When a surface Co atom (bonded to 9 Co, and to P of the adsorbate; 0.1 Å above the adsorbate-free surface's top heavy atom) beside reacted PH3 (split into PH2 (on Co) and H (on Co)) on bare Co(0001) slab (coverage 1.19 × 10¹⁴ cm⁻²) is calculated with r2SCAN+rVV10 (remark: other products may be lower), the shortest Co-Co bond distance is 2.41 Å, the Co-Co bond length (max) is 2.59 Å and the Co–P bond length to the adsorbate is 2.15 Å.